According to rev-vdW-DF2, CHC(O)CH2O adsorbed on Cu(111) has a shortest C-Cu distance (adsorbate C, surface Cu) of 1.97 angstrom, a shortest O-Cu distance (adsorbate O, surface Cu) of 1.97 angstrom, a r_max(C–H), adsorbate-internal bonds of 1.11 angstrom, a maximum C–C bond distance in the adsorbate of 1.52 angstrom and a r_max(C–O), adsorbate-internal bonds of 1.44 angstrom.